compound & space group & case & functional & result \\
\hline
ordered SnCdS$_{0.5}$Se$_{1.5}$ & Pm & gallium substitutional on cadmium (next to 6 Se), x_Ga = 25% & LDA & density of states within about 0.4 eV of the Fermi level 0.194 states/eV per atom \\
Al$_{2}$InGa$_{3}$Sb$_{6}$ & P31m & - & PET-OMAD-S (machine-learned potential) & energy of formation -0.1 eV/atom \\